Computed values

pristine Mo(110), ordered monolayer of the thiol C12H26S (R-SH → RS* + ½ H2, R = dodecyl), 4.09 molecules/nm², 2 per cell | rev-vdW-DF2 (remark: this kind of calculation missed its lab check) | monolayer thickness (from the uncoated surface's top atom to the molecules', not counting H): 13.2 Å
pristine Cu(111), ordered monolayer of the amine C8H19N (R-NH2 → RNH2*, R = octyl), 3.64 molecules/nm², 1 per cell | rev-vdW-DF2 (remark: this kind of calculation missed its lab check) | monolayer thickness (from the uncoated surface's top atom to the molecules', not counting H): 8.3 Å
bare m-HfO2(-111) surface, ordered monolayer of the sulfonic acid C8H18O3S (R-SO3H → RSO3* + H*, R = octyl, H* on a surface anion), 4.58 molecules/nm², 2 per cell | rev-vdW-DF2 (remark: this kind of calculation missed its lab check) | monolayer thickness (from the uncoated surface's top atom to the molecules', not counting H): 10.6 Å
α-Al2O3 (surface orientation (0001), no adsorbates), ordered monolayer of the amine C18H39N (R-NH2 → RNH2*, R = octadecyl), 2.56 molecules/nm², 1 per cell | rev-vdW-DF2 (remark: this kind of calculation missed its lab check) | monolayer thickness (from the uncoated surface's top atom to the molecules', not counting H): 12.3 Å
bare W(110), ordered monolayer of the thiol C10H5F17S (R-SH → RS* + ½ H2, R = 1H,1H,2H,2H-perfluorodecyl), 3.54 molecules per nm², 1 per cell | rev-vdW-DF2 (remark: this kind of calculation missed its lab check) | monolayer thickness (from the uncoated surface's top atom to the molecules', not counting H): 14.5 Å
pristine Co(0001), ordered monolayer of the alkyne C10H18 (R-C≡CH → RCC* + ½ H2, R = octyl), 4.76 molecules/nm², 1 per cell | rev-vdW-DF2 (remark: this kind of calculation missed its lab check) | monolayer thickness (from the uncoated surface's top atom to the molecules', not counting H): 9.8 Å
bare TiN(100) surface, ordered monolayer of the amine C8H19N (R-NH2 → RNH2*, R = octyl), 3.2 molecules/nm², 2 per cell | rev-vdW-DF2 (remark: this kind of calculation missed its lab check) | monolayer thickness (from the uncoated surface's top atom to the molecules', not counting H): 7.9 Å